Crystal, Theory, Remark, Result
the gas-phase reaction ZrI4 → ZrI3 + I, a collision-limit estimate on ωB97M-V//PBE0-D3(BJ), not checked against measurements, "upper-bound log10 k(p→∞) at 200 °C, with k in s⁻¹ -16.2; upper-bound log10 k(p→∞) at 300 °C, with k in s⁻¹ -10.3; upper-bound log10 k(p→∞) at 400 °C, with k in s⁻¹ -6.1"
gas-phase reaction TaF3(OH)2 → TaF2(OH)2 + F, a collision-limit estimate on CCSD(T)//PBE0-D3(BJ), not checked against measurements, "upper-bound log10 k(p→∞) at 200 °C, with k in s⁻¹ -48.0; upper-bound log10 k(p→∞) at 300 °C, with k in s⁻¹ -36.6; upper-bound log10 k(p→∞) at 400 °C, with k in s⁻¹ -28.6"
gas-phase reaction SnMe3(OiPr) → SnMe2(OiPr) + Me, a collision-limit estimate on r2SCAN-D4//PBE0-D3(BJ), not checked against measurements, "upper-bound log10 k(p→∞) at 200 °C, with k in s⁻¹ -9.9; upper-bound log10 k(p→∞) at 300 °C, with k in s⁻¹ -4.9; upper-bound log10 k(p→∞) at 400 °C, with k in s⁻¹ -1.5"
gas-phase reaction MoCl5(SMe) → MoCl5 + SMe, a collision-limit estimate on ωB97M-V//PBE0-D3(BJ), "not checked against measurements; unsure, as CCSD(T) disagrees; spin-contaminated; the program warned about an electronic state", "upper-bound log10 k(p→∞) at 200 °C, with k in s⁻¹ 12.6"